| compound | symmetry | method | volume [Å³ per atom] |
|---|---|---|---|
| rock-salt YBi | - | DFT (PBEsol) | 30.4 |
| Al15ZrW8O48 | P1 | HSE06 hybrid DFT | 9.4 |
| ZrNi2B2 | I4/mmm | r2SCAN meta-GGA | 10.3 |
| YSc2N3 | P-3m1 | r²SCAN+rVV10 | 12.4 |
| pyrochlore Ce2Zr2O7 | - | r2SCAN meta-GGA | 14.1 |
| Sr4LaO(BO3)3 | Cm | r2SCAN meta-GGA | 14.6 |
| Ag2HgGeTe4 | I-4 | r²SCANh | 32.2 |
| YPd5Te | P4/mmm | r2SCAN meta-GGA | 18.3 |
| ordered Mg0.2Cd0.8S | I-4 | r²SCAN+rVV10 | 24.4 |
| CuCd2AlS4 | I-4 | HSE06 hybrid DFT | 21.8 |
| CaTi11B24 | R-3m | r2SCAN meta-GGA | 8.8 |
| NiGeTeO6 | P-31c | HSE06 hybrid DFT | 10.6 |
| Pt2CrTaO8 | Immm | r²SCAN+U | 10.9 |
| ordered Sr0.8Ca0.2O | R-3m | r²SCAN+rVV10 | 16.3 |
| Ni2CrSe4 | Imma | r2SCAN meta-GGA | 18.7 |
| ordered ZnTe0.25Se0.75 | P-43m | r²SCAN+rVV10 | 23.8 |